compound  symmetry  case  functional  remark  result
In3GaTe4  -  sheet, -3% biaxial strain in its plane  GGA-PBE  doubtful  electron affinity (EA) 3.9 eV
NiRhCuAl  F-43m  -  GGA-PBEsol  -  computed bandgap energy 0.0 eV
LaZrNO2  Pmma  -  GGA-PBEsol  -  minimum optical phonon frequency ω_min at the Γ point (imaginary modes negative) -237.5 cm^-1
Mg6ZnSe7  R-3m  -  PW91  -  CBM effective mass 0.31 m₀
δ′-NbN  P63/mmc  -  LDA  -  average DOS within approximately ±0.2 eV of the Fermi level 0.203 states/eV per atom; average v_F 4.751 10⁵ m/s
YScAl2N4  Cm  -  GGA-PBE  -  V/N 11 Å3/atom
LaAu3GaAl  P2/m  -  GGA-PBE  -  E_form -0.6 eV per atom
Ti2PSn  P63/mmc  -  PET-OMat-S (machine-learned potential)  -  E_form -0.8 eV per atom
MgZn7O8  C2/m  biaxially strained by +1% in the (001) plane, cell otherwise fixed  PET-OMAD-S (machine-learned potential)  -  energy difference ΔE with respect to the unstrained lattice 2.203 meV atom⁻¹; avg. in-plane stress (+ = tension) 3.545 GPa
CaGaGeH  P3m1  -1% biaxial strain parallel to (0001)  PET-OMAD-S (machine-learned potential)  without LO-TO splitting  maximum zone-center phonon frequency (no LO-TO splitting) 1173 cm^-1
Ca3Cu3SbPAs  P-6  -  LDA  doubtful: it includes the strain energy of another functional's geometry  E_form -0.7 eV per atom
ScInGa2O6  R3  -  GGA-PBE  -  computed bandgap energy 2.9 eV